First-principles data

compound; symmetry; system; method; computed largest eigenvalue gap in the neighborhood of the Fermi level [eV]; computed E_LUMO − E_HOMO [eV]
As1 Ga3 N2; Cmc21; neutral V_Ga center (3-fold site), simulation box of 36 atoms; r2SCAN+D3(BJ); 0.650; 0.318